| Crystal | System | Functional | Remark | Result |
|---|---|---|---|---|
| amorphous mixed oxide of indium, gallium and zinc in the atomic proportions 2:1:3 | In atom (bonded to 5 O and 1 H; to 6 O without the defect; 1.93 Å from the defect) at an O vacancy holding two H (charge 0; as two H on metals; the missing O was bonded to 2 In and 2 Zn; nearest metals In at 2.2 Å, In at 2.2 Å, Zn at 2.4 Å, Zn at 3.1 Å and Zn at 3.1 Å) | LAK on r²SCAN geometries | such values missed their lab check, which had only other elements; a learned potential made the glass | ¹¹⁵In NMR quadrupolar coupling parameter C_Q -120 MHz |
| a-In-Ga-O (cation ratio In:Ga = 1:1) | In atom (bonded to 5 O; to 6 O without the defect; 2.31 Å from the defect) at an O vacancy holding one H (charge +1; as H on metal; the missing O was bonded to 1 In and 2 Ga; nearest metals Ga at 1.9 Å, In at 2.3 Å, Ga at 2.8 Å, In at 3.5 Å and In at 3.6 Å) | r²SCAN | such values missed their lab check, which had only other elements; a learned potential made the glass | ¹¹⁵In NMR quadrupolar coupling parameter C_Q 357 MHz; η_Q 0.36 |
| a-In-Ga-O (cation ratio In:Ga = 3:1) | In atom (bonded to 6 O; 3.57 Å from the defect) at an O vacancy holding two H (charge 0; as two H on metals; the missing O was bonded to 3 In and 1 Ga; nearest metals In at 2.1 Å, Ga at 2.2 Å, In at 2.3 Å, In at 2.4 Å and In at 3.3 Å) | r²SCAN | such values missed their lab check, which had only other elements; a learned potential made the glass | ¹¹⁵In NMR quadrupolar coupling parameter C_Q 141 MHz; η_Q 0.52 |
| amorphous In-Zn oxide (In:Zn = 2:1) | In atom (bonded to 5 O; 3.55 Å from the defect) at interstitial H (charge +1; as a hydroxyl; nearest metals Zn at 2.4 Å, In at 2.8 Å, In at 2.8 Å, In at 2.9 Å and In at 3.2 Å) | LAK on r²SCAN geometries | such values missed their lab check, which had only other elements; a learned potential made the glass | ¹¹⁵In NMR quadrupolar coupling parameter C_Q 110 MHz |
| In2O3 in the amorphous state | In atom (bonded to 6 O; to 5 O without the defect; 3.44 Å from the defect) at an O vacancy holding two H (charge 0; as two H on metals; the missing O was bonded to 3 In; nearest metals In at 2.2 Å, In at 2.3 Å, In at 2.4 Å, In at 3.2 Å and In at 3.2 Å) | HSE06 on r²SCAN geometries | such values missed their lab check, which had only other elements; a learned potential made the glass | ¹¹⁵In NMR quadrupolar coupling parameter C_Q 264 MHz |
| amorphous In-Ga-Zn oxide (In:Ga:Zn = 2:1:2) | In atom (bonded to 4 O and 1 H; to 5 O without the defect; 2.17 Å from the defect) at an O vacancy holding two H (charge +2; as one H on metal and a hydroxyl; the missing O was bonded to 1 In, 1 Ga and 1 Zn; nearest metals Ga at 1.7 Å, In at 2.3 Å, Zn at 2.4 Å, In at 3.3 Å and Zn at 3.4 Å) | LAK on r²SCAN geometries | such values missed their lab check, which had only other elements; a learned potential made the glass | ¹¹⁵In NMR quadrupolar coupling parameter C_Q -262 MHz |
| amorphous mixed oxide of indium, gallium and zinc in the atomic proportions 1:3:6 | In atom (bonded to 5 O at 2.10 to 2.17 Å), quenched sample no. 6, free of defects | r²SCAN with semicore states | such values missed their lab check, which had only other elements; a learned potential made the glass | ¹¹⁵In NMR quadrupolar coupling parameter C_Q 163 MHz |
| amorphous In-Ga-Zn oxide (In:Ga:Zn = 3:1:1) | In atom (neighbours O at 2.06, 2.13, 2.13, 2.14 and 2.19 Å; nearest metal In at 3.13 Å; 2.26 Å from the defect) at an O vacancy (charge +2; the missing O was bonded to 2 In and 1 Ga; nearest metals Ga at 2.1 Å, In at 2.2 Å, In at 2.3 Å, In at 3.2 Å and Zn at 3.3 Å) | r²SCAN | such values missed their lab check, which had only other elements; a learned potential made the glass; includes a lasting rearrangement of the glass | ¹¹⁵In NMR quadrupolar coupling parameter C_Q 301 MHz; η_Q 0.54 |
| a-In-Ga-O (cation ratio In:Ga = 2:1) | In atom (bonded to 6 O; 2.90 Å from the defect) at interstitial H (charge -1; as a hydroxyl; nearest metals In at 2.6 Å, In at 2.6 Å, In at 2.8 Å, In at 2.9 Å and In at 3.3 Å) | HSE06 on r²SCAN geometries | such values missed their lab check, which had only other elements; a learned potential made the glass; metals trap two of the electrons, and in HSE06 such forms are almost never as stable as charge +1 | ¹¹⁵In NMR quadrupolar coupling parameter C_Q -234 MHz |
| a-In-Zn-O (cation ratio In:Zn = 1:1) | In atom (bonded to 5 O; to 6 O without the defect; 2.68 Å from the defect) at an O vacancy (charge +2; the missing O was bonded to 4 In; nearest metals In at 1.7 Å, In at 2.5 Å, In at 2.7 Å, In at 2.7 Å and Zn at 3.5 Å) | r²SCAN | such values missed their lab check, which had only other elements; a learned potential made the glass; the structure isn't a minimum in HSE06 | ¹¹⁵In NMR quadrupolar coupling parameter C_Q 100 MHz; η_Q 0.60 |
| a-In-Zn-O (cation ratio In:Zn = 5:1) | In atom (bonded to 6 O at 2.12 to 2.32 Å), quenched sample no. 5, free of defects | LAK on r²SCAN geometries | such values missed their lab check, which had only other elements; a learned potential made the glass | ¹¹⁵In NMR quadrupolar coupling parameter C_Q -144 MHz |
| amorphous mixed oxide of indium, gallium and zinc in the atomic proportions 5:1:3 | In atom (bonded to 5 O; to 6 O without the defect; 3.72 Å from the defect) at interstitial H (charge -1; as a hydroxyl; nearest metals Zn at 2.3 Å, In at 2.6 Å, Ga at 2.8 Å, In at 2.9 Å and Zn at 3.0 Å) | r²SCAN | such values missed their lab check, which had only other elements; a learned potential made the glass; it may ionize in a larger cell; metals trap two of the electrons, and in HSE06 such forms are almost never as stable as charge +1 | ¹¹⁵In NMR quadrupolar coupling parameter C_Q -281 MHz; η_Q 0.54 |
| a-In-Zn-O (cation ratio In:Zn = 1:5) | In atom (with a share of the trapped electrons; neighbours O at 2.13, 2.29 and 2.35 Å; nearest metal Zn at 2.95 Å; 1.5 Å from the defect) at an O vacancy (charge 0; the missing O was bonded to 2 In and 2 Zn; nearest metals In at 1.5 Å, Zn at 2.0 Å, In at 2.5 Å, Zn at 2.5 Å and Zn at 3.3 Å) | LAK on r²SCAN geometries | such values missed their lab check, which had only other elements; a learned potential made the glass; includes a lasting rearrangement of the glass | ¹¹⁵In NMR quadrupolar coupling parameter C_Q -354 MHz; η_Q 0.39 |
| a-In-Ga-O (cation ratio In:Ga = 1:2) | In atom (bonded to 5 O; 2.91 Å from the defect) at an O vacancy (charge +2; the missing O was bonded to 2 In and 1 Ga; nearest metals Ga at 2.2 Å, In at 2.5 Å, Ga at 2.5 Å, In at 2.9 Å and In at 3.5 Å) | r²SCAN | such values missed their lab check, which had only other elements; a learned potential made the glass | ¹¹⁵In NMR quadrupolar coupling parameter C_Q 314 MHz; η_Q 0.72 |
| a-In-Ga-O (cation ratio In:Ga = 1:5) | In atom (bonded to 6 O; 3.95 Å from the defect) at an O vacancy (charge +2; the missing O was bonded to 3 Ga; nearest metals Ga at 1.6 Å, Ga at 2.0 Å, Ga at 2.1 Å, In at 2.9 Å and Ga at 3.6 Å) | HSE06 on r²SCAN geometries | such values missed their lab check, which had only other elements; a learned potential made the glass | ¹¹⁵In NMR quadrupolar coupling parameter C_Q 217 MHz |
| amorphous mixed oxide of indium, gallium and zinc in the atomic proportions 1:4:1 | In atom (bonded to 6 O; 2.52 Å from the defect) at interstitial H (charge +1; as a hydroxyl; nearest metals Ga at 2.3 Å, In at 2.5 Å, In at 2.5 Å, Ga at 2.6 Å and Ga at 2.8 Å) | r²SCAN | such values missed their lab check, which had only other elements; a learned potential made the glass | ¹¹⁵In NMR quadrupolar coupling parameter C_Q -127 MHz; η_Q 0.66 |
| amorphous mixed oxide of indium, gallium and zinc in the atomic proportions 3:2:1 | In atom (bonded to 6 O; 2.77 Å from the defect) at interstitial H (charge +1; as a hydroxyl; nearest metals Ga at 2.5 Å, In at 2.6 Å, In at 2.7 Å, In at 2.8 Å and In at 2.8 Å) | LAK on r²SCAN geometries | such values missed their lab check, which had only other elements; a learned potential made the glass | ¹¹⁵In NMR quadrupolar coupling parameter C_Q -184 MHz |
| amorphous mixed oxide of indium, gallium and zinc in the atomic proportions 1:3:2 | In atom (bonded to 5 O; to 6 O without the defect; 2.44 Å from the defect) at an O vacancy with one H 2.1 Å away (charge -1; as H on metal; the missing O was bonded to 1 In, 1 Ga and 1 Zn; the metals nearest to the vacant site are Zn at 1.5 Å, Ga at 1.6 Å, In at 2.4 Å, Ga at 3.1 Å and Zn at 3.3 Å) | HSE06 on r²SCAN geometries | such values missed their lab check, which had only other elements; a learned potential made the glass; the structure isn't a minimum in HSE06; metals trap two of the electrons, and in HSE06 such forms are almost never as stable as charge +1 | ¹¹⁵In NMR quadrupolar coupling parameter C_Q -215 MHz |
| a-In-Zn-O (cation ratio In:Zn = 1:2) | In atom (bonded to 5 O; to 6 O without the defect; 2.42 Å from the defect) at an O vacancy with one H 2.4 Å away (charge -1; as H on metal; the missing O was bonded to 2 In and 2 Zn; the metals nearest to the vacant site are In at 1.8 Å, Zn at 2.2 Å, In at 2.4 Å, Zn at 2.4 Å and Zn at 3.5 Å) | r²SCAN | such values missed their lab check, which had only other elements; a learned potential made the glass; it may ionize in a larger cell; metals trap two of the electrons, and in HSE06 such forms are almost never as stable as charge +1 | ¹¹⁵In NMR quadrupolar coupling parameter C_Q 228 MHz; η_Q 0.10 |
| low-density a-InGaZnO4 (ρ = 4.75 g/cm³) | In atom (bonded to 4 O and 1 H; to 5 O without the defect; 2.26 Å from the defect) at an O vacancy holding one H (charge +1; as H on metal; the missing O was bonded to 2 In and 1 Ga; nearest metals Ga at 1.7 Å, In at 2.2 Å, In at 2.3 Å, Ga at 3.0 Å and Zn at 3.1 Å) | r²SCAN | such values missed their lab check, which had only other elements; a learned potential made the glass | ¹¹⁵In NMR quadrupolar coupling parameter C_Q 298 MHz; η_Q 0.53 |
| amorphous mixed oxide of indium, gallium and zinc in the atomic proportions 4:1:1 | In atom (with a share of the trapped electrons; neighbours O at 2.08, 2.10, 2.12 and 2.22 Å; nearest metal In at 2.99 Å; 1.99 Å from the defect) at an O vacancy with one H 2.5 Å away (charge -1; as H on metal; the missing O was bonded to 4 In; the metals nearest to the vacant site are In at 1.9 Å, In at 2.0 Å, In at 2.0 Å, In at 2.4 Å and In at 3.7 Å) | HSE06 on r²SCAN geometries | such values missed their lab check, which had only other elements; a learned potential made the glass; the structure isn't a minimum in HSE06; it may ionize in a larger cell; metals trap two of the electrons, and in HSE06 such forms are almost never as stable as charge +1; includes a lasting rearrangement of the glass | ¹¹⁵In NMR quadrupolar coupling parameter C_Q 177 MHz; η_Q 0.79 |
| amorphous In-Ga-Zn oxide (In:Ga:Zn = 2:3:1) | In atom (with a share of the trapped electrons; neighbours O at 2.11, 2.12 and 2.12 Å; nearest metal In at 2.70 Å; 3.25 Å from the defect) at interstitial H (charge -1; as a hydroxyl; nearest metals Ga at 2.4 Å, Ga at 2.5 Å, In at 2.6 Å, Ga at 2.8 Å and In at 3.2 Å) | LAK on r²SCAN geometries | such values missed their lab check, which had only other elements; a learned potential made the glass; the structure isn't a minimum in HSE06; metals trap two of the electrons, and in HSE06 such forms are almost never as stable as charge +1 | ¹¹⁵In NMR quadrupolar coupling parameter C_Q -222 MHz; η_Q 0.74 |
| amorphous mixed oxide of indium, gallium and zinc in the atomic proportions 1:1:2 | In atom (bonded to 5 O; 3.01 Å from the defect) at an O vacancy holding one H (charge -1; as H on metal; the missing O was bonded to 1 Ga and 2 Zn; nearest metals Zn at 1.6 Å, Ga at 1.7 Å, Zn at 2.1 Å, Zn at 3.2 Å and Ga at 3.3 Å) | LAK on r²SCAN geometries | such values missed their lab check, which had only other elements; a learned potential made the glass; it may ionize in a larger cell; metals trap two of the electrons, and in HSE06 such forms are almost never as stable as charge +1 | ¹¹⁵In NMR quadrupolar coupling parameter C_Q -105 MHz |
| amorphous In-Ga-Zn oxide (In:Ga:Zn = 2:1:1) | In atom (bonded to 6 O at 2.16 to 2.36 Å), defect-free, quenched sample 8 | LAK on r²SCAN geometries | such values missed their lab check, which had only other elements; a learned potential made the glass | ¹¹⁵In NMR quadrupolar coupling parameter C_Q -166 MHz |
| amorphous mixed oxide of indium, gallium and zinc in the atomic proportions 10:1:1 | In atom (bonded to 5 O; 3.89 Å from the defect) at an O vacancy with one H 3.6 Å away (charge -1; as H on metal; the missing O was bonded to 3 In and 1 Zn; the metals nearest to the vacant site are In at 1.7 Å, In at 2.0 Å, In at 2.3 Å, In at 3.5 Å and In at 3.9 Å) | HSE06 on r²SCAN geometries | such values missed their lab check, which had only other elements; a learned potential made the glass; it may ionize in a larger cell; metals trap two of the electrons, and in HSE06 such forms are almost never as stable as charge +1; the sign means little, as η is near 1 | ¹¹⁵In NMR quadrupolar coupling parameter C_Q 129 MHz |
| amorphous mixed oxide of indium, gallium and zinc in the atomic proportions 5:1:6 | In atom (bonded to 5 O; 3.42 Å from the defect) at an O vacancy with one H 2.7 Å away (charge -1; as H on metal; the missing O was bonded to 2 In and 2 Zn; the metals nearest to the vacant site are In at 1.7 Å, Zn at 1.9 Å, In at 2.0 Å, Zn at 2.7 Å and Ga at 3.6 Å) | HSE06 on r²SCAN geometries | such values missed their lab check, which had only other elements; a learned potential made the glass; it may ionize in a larger cell; metals trap two of the electrons, and in HSE06 such forms are almost never as stable as charge +1 | ¹¹⁵In NMR quadrupolar coupling parameter C_Q 202 MHz |